First-principles data

orthorhombic TiV5W6 intermetallic in Immm, (001) surface, 6.5 Å film; HSE (remark: doubtful: it includes the strain energy of another functional's geometry); surface energy: 3.35 J/m^2